First-principles data

compound  space group  system  theory  remark  result
(Al, Sb) co-doped anatase TiO$_{2}$ (4 Al_Ti + 4 Sb_Ti in 8 f.u.)  -  lowest-energy arrangement identified, zero stress, space group P2/c  PBEsol  not checked against measurements  lowest zone-center optical phonon (24-atom cell, no LO-TO splitting) 82 cm-1; highest zone-center optical phonon (24-atom cell, no LO-TO splitting) 832 cm-1
Ir-on-Ir(211) thermal ALD recipe with the dosing order (MeCp)Ir(1,5-COD) → NH$_{3}$  -  doses: 10 Pa for 2 s then 100 Pa for 10 s, with 5 s purges, cod: 1,5-cyclooctadiene  a mean-field microkinetic model on r2SCAN+rVV10//rev-vdW-DF2 (worse than guessing on published processes)  this model missed its lab check; every site acts as a step edge in the model; the precursor already loosens a ligand as it lands; the model has no sink for the precursor's carbon, so any that stays limits growth; self-limited growth; the cycles swing, perhaps falsely, and their mean is taken  net Ir growth per cycle (400 °C) 0.29 atoms/nm²
α-quartz SiO2  P3221  interstitial O next to interstitial O, charge -1, spin 1/2, about C1 symmetry, nucleus: Si with 5 O at 1.63 to 2.03 Å, 2.03 Å from the atom with the most spin  DD-PBE0 on HSE06 geometries  the isotropic part lacks core polarization  isotropic ²⁹Si hyperfine coupling a 4.79 MHz; axial ²⁹Si hyperfine coupling b (A∥ = a + 2b) -0.85 MHz
wurtzite GaN co-doped with Be (16.7% of cation sites) and Zr (16.7% of cation sites)  -  cell and ions relaxed to zero stress, one Ga$_{32}$Be$_{8}$Zr$_{8}$N$_{48}$ SQS cell, single ferroelectric domain  r2SCAN  not checked against measurements  elastic constant C11 294 GPa; elastic constant C12 132 GPa; elastic constant C13 118 GPa; elastic constant C33 281 GPa; elastic constant C44 86 GPa
an isolated pair of neutral In and Ir atoms  -  lowest electronic state found, spin-unrestricted  scalar-relativistic PBE0  unlike r2SCAN's  net number of unpaired spins (0.45 Å apart) 2
gaseous AlMe2F  -  name: fluorodimethylaluminium  ωB97M-V//ωB97X-D3(BJ)  the ion is at best metastable  Al 3p share of the extra electron's orbital in the relaxed anion 43 %; Al 3s share of the extra electron's orbital in the relaxed anion 20 %; H 1s share of the extra electron's orbital in the relaxed anion 6 %; C 2p share of the extra electron's orbital in the relaxed anion 5 %; C 2s share of the extra electron's orbital in the relaxed anion 4 %; share of the extra electron's orbital in the relaxed anion that lies outside the free atoms' occupied shells 19 %
the reaction Rh(C2H4)2Cp(g) + 5 (CH3)2NNH2(g) → Rh(s) + 5 CH3NCH2(g) + 2 C2H4(g) + 5 HCN(g) + 15/2 H2(g)  -  -  ωB97M(2) with measured sublimation enthalpies  the same calculation in ωB97M-V missed its lab check  reaction enthalpy at 298 K 6.29 eV
first transition state in the aqueous cleavage of the Si-C bond of SiF3-CH3 (a cluster model of a low-k organosilicate) by water  -  2 further explicit waters, in pure water, associative path; at this point: Si-O forms  B3LYP-D4/C-PCM  -  Si-C distance (bond to the leaving group) 1.821 Å; magnitude of the imaginary frequency 82 cm-1; Si-O distance (forming bond) 2.848 Å; angle between the forming bond and the bond to the leaving group 80 degrees
gaseous TaClBr4  -  name: tetrabromochlorotantalum  ωB97X-D3(BJ)  -  Hirshfeld charge on the Ta atom 0.50 e; Hirshfeld charge on the Cl atom -0.15 e; least positive Hirshfeld charge on one Br atom -0.14 e; most positive Hirshfeld charge on one Br atom -0.07 e
wurtzite ZnO  P63mc  Mg on Zn's site next to a vacancy of Zn, charge 0, spin 1, about C1 symmetry, nucleus: Zn with 4 O at 1.94 to 2.01 Å, 5.31 Å from the atom with the most spin  r2SCAN on HSE06 geometries  -  quadrupole coupling eQVzz/h of ⁶⁷Zn 13.9 MHz; net spin on the atom (in its Voronoi cell) 0.010 electrons
amorphous indium gallium zinc oxide with an atomic ratio of In:Ga:Zn = 4:2:3  -  O atom (bonded to 2 In and 1 Ga at 1.87 to 2.09 Å), defect-free, melt-quenched sample 4  HSE06 on r2SCAN geometries  such values missed their lab check; a learned potential made the glass  quadrupole coupling C_Q of ¹⁷O 5.32 MHz
diamond cubic elemental silicon  No. 227  point defect Ti$_{Si}$, charge -1, spin 1/2, about D2d symmetry, nucleus: Si with 4 Si at 2.33 to 2.36 Å, 3.89 Å from the atom with the most spin, mean of 8 alike  PBEsol on HSE06 geometries  sensitive to the k-mesh; the isotropic part lacks core polarization  isotropic ²⁹Si hyperfine coupling a -37.9 MHz; axial ²⁹Si hyperfine coupling b (A∥ = a + 2b) -0.19 MHz
gas-phase reaction Nb(NEt2)5 → Nb(NEt2)4 + NEt2  -  -  r2SCAN-D4//PBE0-D3(BJ)  not checked against measurements  bond dissociation enthalpy at 298 K 188.9 kJ/mol
amorphous Si3N4 with 4.3 NH2 and 4.3 NH per nm²  -  reaction NH2* + MeSH → SMe* + NH3 (MeSH = methanethiol), 1.16 nm² cell  HSE06-D3(BJ)//r2SCAN+rVV10  r2SCAN+rVV10 missed its lab check on barriers; its edge-sharing tetrahedra may be unusually reactive; one patch of a glass that a learned potential made; the slab has a lower form  activation barrier (from the adsorbed state) 1.10 eV; transition-state energy (relative to the separated reactants) 0.39 eV
polar orthorhombic (Pca21) HfO$_{2}$ with Ce on 3.12% of the cation sites  -  fully relaxed, single Hf$_{31}$CeO$_{64}$ SQS  r2SCAN+rVV10  -  volume per cation site 33.35 Å³; mean polar displacement of the anions from their fluorite sites 0.284 Å
low-density amorphous InGaZnO$_{4}$ (5.24 g/cm³)  -  In atom (bonded to 5 O; 3.66 Å from the defect) at interstitial H (charge +1; as a hydroxyl; nearest metals Ga at 2.4 Å, Zn at 2.5 Å, Ga at 2.7 Å, Ga at 3.4 Å and Zn at 3.5 Å)  HSE06 on r2SCAN geometries  such values missed their lab check, which had only other elements; a learned potential made the glass  quadrupole coupling C_Q of ¹¹⁵In -407 MHz
amorphous InGaO_x (In/Ga = 1/1)  -  O atom (bonded to 3 In and 1 Ga at 1.94 to 2.44 Å), defect-free, melt-quenched sample 2  LAK on r2SCAN geometries  such values missed their lab check; a learned potential made the glass  quadrupole coupling C_Q of ¹⁷O 3.43 MHz
step in which adsorbed MoOCl$_{4}$ and adsorbed Al react to give adsorbed MoOCl$_{3}$ and adsorbed AlCl on Mo(110)  -  -  rev-vdW-DF2  this method missed its lab check; the barrier may be too low, as DFT didn't follow the whole path; no saddle was found on the path  energy of the proposed path's top above the separately adsorbed reactants 0.05 eV
AlMe2Cl adsorbed on amorphous Ta2O5 with 4.7 OH per nm²  -  molecularly adsorbed at 0.79 per nm²  r2SCAN+rVV10  one small patch, and a learned potential made the glass; the surface is metastable, as it has a lower form  shortest bond from adsorbate Cl to surface Ta 2.78 Å; shortest bond from adsorbate Al to surface O 1.83 Å; largest change in Al-Cl bond length on adsorption 0.162 Å; largest change in Al-C bond length on adsorption 0.026 Å
clean m-ZrO$_{2}$(-111)  -  F atom (in C5HF6O2; bonded to C; one of 6 alike) of reacted hexafluoroacetylacetone (enol) (split into C5HF6O2 (on Zr) and H (on O)), surface coverage 0.75 nm⁻²  r2SCAN ΔSCF on r2SCAN+rVV10 geometries  its lab check passed, but had no case like this; other products may be lower  core-level F 1s binding energy (from the vacuum level of the adsorbate-free surface, calibrated to one measured line) 693.26 eV
oxidative addition Ru(C$_{6}$H$_{6}$)(g) + NH$_{3}$(g) → RuH(C$_{6}$H$_{6}$)(NH$_{2}$)(g)  -  -  ωB97M-V//ωB97X-D3(BJ) (ωB97X-V for some structures)  this method missed its lab check on transition metals' reaction enthalpies  reaction enthalpy at 298 K -149.8 kJ/mol; Gibbs energy of reaction at 100 °C and 1 bar -92.3 kJ/mol; Gibbs energy of reaction at 200 °C and 1 bar -76.7 kJ/mol; Gibbs energy of reaction at 300 °C and 1 bar -61.1 kJ/mol; Gibbs energy of reaction at 400 °C and 1 bar -45.7 kJ/mol
atomic O adsorbed on hydroxylated rutile SnO2(110), with 4.7 terminal OH and 4.7 bridging OH per nm²  -  coverage 0.78 per nm², reacted: O2H (with OH from the surface, on Sn)  HSE06-D3//r2SCAN+rVV10  not checked against measurements; depends on the slab's thickness; other products may be lower  reactive adsorption energy from the gas (negative if exothermic) -1.79 eV
SiMe3(NMe2) adsorbed on bare cubic TaN(100), distorted  -  molecularly adsorbed at 0.65 per nm²  r2SCAN+rVV10  the thin slab distorts; the surface is metastable, as it has a lower form; at best metastable, as a reacted form is lower in r2SCAN+rVV10  deformation energy of the surface 0.22 eV; deformation energy of the adsorbate 0.40 eV; interaction energy of the deformed adsorbate and surface -2.04 eV; nonlocal dispersion term of the adsorption energy -0.76 eV
4H-SiC  P63mc  Er on C's site, on the 2a site with 4 Si neighbours at a mean 1.89 Å  r2SCAN with HSE06 band edges  an unsure finite-size correction; the host's gap may be too narrow; this method missed its lab check; 4f levels left out  transition level above valence band (+4/+3) 0.64 eV; transition level below conduction band (+4/+3) 2.49 eV; transition level above valence band (+3/+2) 1.26 eV; transition level below conduction band (+3/+2) 1.88 eV